Simulation summary

At the r²SCAN+U level, CuDy2Ge4O12 (P-1) (remark: 4f levels left out) shows an energy above hull of 18 meV/atom, a density of 5.78 g/cm³ and a net moment without 4f moments of 1 μB per formula unit. According to r²SCAN+rVV10, the 119Sn Mössbauer spectrum of LaIn4SnS8 (R3m) has an isomer shift against CaSnO3 or SnO2 (Sn) of 3.58 mm/s, a quadrupole splitting (Sn) of 0.44 mm/s, a field gradient Vzz (Sn) of -5.28 ×10²¹ V/m² and a field gradient's asymmetry (Sn) of 0.00.